First-principles data

Compound; Symmetry; System; Functional; Remark; Formation energy [eV per atom]
TaS5; No. 11; freestanding sheet, 1-layer; LDA; doubtful: it includes the strain energy of another functional's geometry; -0.60
Y3Ni2Zn; No. 123; -; rVV10; doubtful: it includes the strain energy of another functional's geometry; -0.40
MgLaCu2Ga2; No. 164; -; r2SCAN+SOC; doubtful: it includes the strain energy of another functional's geometry; -0.42
SbH4I; P4/nmm; -; rev-vdW-DF2; -; 0.14
LuInI6; No. 5; -; SCAN; doubtful: it includes the strain energy of another functional's geometry; -1.23
RbNa2Bi; Pmmn; -; r²SCAN; -; -0.50
YScAl2N4; No. 160; -; GGA-PBEsol; -; -1.47
InVO4; No. 63; -; GAM; -; -1.80
MgCu2SnSe4; No. 31; -; r2SCAN+rVV10; -; -0.60
LuSc5Ru4Al2; No. 139; -; GGA-PBEsol; -; -0.54
Y3Al; No. 221; -; r2SCAN+SOC; doubtful: it includes the strain energy of another functional's geometry; -0.21
Ga2SiTe; No. 122; -; r²SCAN; -; -0.20
Cs2KRhCl6; No. 225; -; MACE-MPA-0 (machine-learned potential); -; -1.59
Tl2MnGeCl6; No. 148; -; PET-OMat-S (machine-learned potential); not the ground state; -1.15
RbTl4AgO2S; No. 123; -; GGA-PBEsol; -; -0.36
Hg2SiS4; No. 121; -; LDA; doubtful: it includes the strain energy of another functional's geometry; -0.48
LiMg2InSe4; No. 40; -; GGA-PBEsol; -; -1.01
Ti3Zn3N; No. 227; -; GAM; doubtful: it includes the strain energy of another functional's geometry; -0.44
LaTi2O6; I-42m; -; GGA-PBEsol; -; -2.95
Ti6SiC2N2; C2/m; -; GGA-PBEsol; -; -1.06
MnIr3; No. 194; -; vdW-DF2; not the ground state; -0.14
Cs2BaThS4; No. 10; -; OFR2; doubtful: it includes the strain energy of another functional's geometry; -1.93
Sc3BiTe2; No. 71; -; HSE; doubtful: it includes the strain energy of another functional's geometry; -1.12
CdBeHg2Te4; I-42m; -; r²SCAN; -; -0.34